{"formula": "otherwise clean silicon (001) surface with (2×1) terraces separated by rebonded SB steps", "case": "reaction H* + H* → H2(g) (recombinative desorption) at two neighbouring rebonded atoms at a step's foot (Ge-H and Ge-H), in-plane supercell area 4.73 nm²", "xc": "RPBE//r2SCAN+rVV10", "remark": "not checked against measurements; a structure isn't fully relaxed; the steps were kept buckled, though a level form with spins is lower in some methods", "reaction energy to the separated products [eV]": 0.93, "ΔE_r to the adsorbed product state, prior to desorption [eV]": 0.95, "E_des (product) [eV]": -0.02}